Computed values

Calculations on iodine on the selenium site (next to 3 Sn) in Se8 Sn3 Zr1 (P-3m1) (1 of 24 replaced) with PBE+rVV10L (remark: doubtful: it includes the strain energy of another functional's geometry) yield a substitution energy of -0.47 eV. Calculations on gallium on the indium site in indium phosphide (1 of 16 replaced) with PET-MAD-S 1.6+D3(BJ) (machine-learned potential) yield a substitution energy of -0.18 eV. Calculations on vanadium on the molybdenum site in α-sodium molybdate (1 of 8 replaced) with GGA-PBEsol yield a substitution energy of 1.44 eV. Calculations on Fe substituting for Ta in Ta (Im-3m) (1 in 32) with PET-OMat-S (machine-learned potential) yield a substitution energy of 0.01 eV.